[GGA-PBEsol] Be3La2As4 [P-6m2] (remark: doubtful: it includes the strain energy of another functional's geometry): formation energy = -0.49 eV/atom
[revTPSS] Nb1 Si8 Ta1 Ti6 [Cmmm]: computed bandgap = 0.00 eV
[MEAM (force field)] Co1 Cu1(100) surface [C2/m], 14.4 Å thick film: surface energy per unit area = 1.49 J m-2
[PET-OMat-S (machine-learned potential)] Al1 Ga1 N6 Sc4 [C2/m]: volume per atom = 10.8 Å³/atom
[HSE06@PBE] O3 W1 [P-421m], neutral vacant W site, 32-atom host supercell (remark: doubtful): computed largest eigenvalue gap in the neighborhood of the Fermi level = 1.800 eV [experiment: undoped O3 W1 (P21/c): band gap 2.76 eV]
[GGA-PBEsol] Ir2 Mo1 Ru1 Si8 [P2/m]: formation energy = -0.33 eV/atom
[MS2] Ag1 Cl2 Li1(110) surface [P4/mmm], 5.3 Å thick film: VBM depth below vacuum = 5.45 eV
[GGA-PBE] Te8 W1 Zr1 [P422]: lattice parameter along the a axis = 6.607 Å, c = 7.029 Å, volumetric mass density = 7.013 g/cm3, nearest-neighbor distance averaged over all atoms = 2.874 Å, smallest interatomic separation = 2.862 Å